reaction AlH3(N(CH3)3)* → AlH3* + N(CH3)3* on Al/Ir-terminated IrAl(110) precovered with 6.8 Cl per nm², in-plane cell area 1.02 nm² by r2SCAN+rVV10//rev-vdW-DF2 (remark: the same calculation in rev-vdW-DF2 missed its lab check on clean surfaces' barriers; it may split as it lands) → activation energy from the adsorbed reactant 1.08 eV
Zn in bcc Mo (at the Σ7 (321)[1̄11] STGB), dopant on Mo site, 2.69 dopant atoms/nm² by PBEsol + Landauer transport (remark: the same calculation in r2SCAN missed its lab check on pure metals' clean boundaries; may not be converged) → segregation-induced change in GB specific resistance 0.242 fΩ m², area-specific resistance 0.981 fΩ m², 1 − T̄ (T̄ = mean electron transmission probability) 54.7 %, area-normalized Landauer conductance 0.5579 ×10¹⁵ S/m²
Mo₂C (#60), point defect Cdᵢ by r2SCAN (remark: not checked against measurements) → dissolution energy of Cd, referenced to bulk Cd 7.62 eV
reaction Si₃H₈* → SiH₃SiH₂* + SiH₃* on Co/Si-terminated CoSi(100) precovered with 8.5 Cl per nm², in-plane cell area 1.17 nm² by harmonic transition-state theory on RPBE//rev-vdW-DF2 (remark: the surface itself rearranges; no saddle, and the path may rise further) → log10 of the reactive uptake coefficient at 300 °C, excluding site blocking by the layer -36.2
HF-modified H-Si(110) (originally one H on each top Si, 0.8 HF/nm² added), recoil ejection of H from the surface, outward normal impulse on the hydrogen atom, bound to 1 surface silicon atom and recessed 1.14 Å from the highest atom, 1.25 nm² simulation cell at 0 K by r2SCAN → bond length d_H–Si to the substrate before the impulse 1.49 Å, initial Bader charge of the H recoil atom -0.62 e
product complex of the gas-phase protolysis TaCp(CO)4 + HI → TaI(CO)4 + CpH, multiplicity = 1 by ωB97X-D3(BJ) → distance between the H and C atoms that become bonded in the reaction 1.10 Å, Mayer bond order for the hydrogen–carbon bond established in the course of the reaction 0.95
aqueous-phase attack of the OH⁻ ion that cleaves the Si–N bond of SiF₃-N(SiH₃)₂ (a cluster representing silicon nitride), 2 additional explicit water molecules, 1 M etchant, associative mechanism by ωB97M-V/SMD//B3LYP-D4 (remark: this method missed its lab check) → electronic complexation energy (reactant complex minus separated reactants) -21.3 kJ mol⁻¹, electronic energy of the intermediate adduct with respect to the isolated reactants -165.7 kJ mol⁻¹, electronic energy at the second saddle point (breaking Si···N bond, 2 transfers of H) with the separated reactants taken as zero -69.7 kJ mol⁻¹, Eel(product complex) − Eel(separated reactants) -181.5 kJ mol⁻¹
H₂_ad → 2 H_ad on Rh(211) with a preadsorbed O layer of 7.5 atoms nm⁻², in-plane cell area 1.07 nm² by harmonic transition-state theory on RPBE//rev-vdW-DF2 → log10 of the rate constant of the forward reaction in s⁻¹ at 200 °C 12.9, log10 of the rate constant of the forward reaction in s⁻¹ at 300 °C 12.9, log10 of the rate constant of the forward reaction in s⁻¹ at 400 °C 12.9, log10 of the reverse rate constant in s⁻¹ at 300 °C, per site at unit coverages 10.5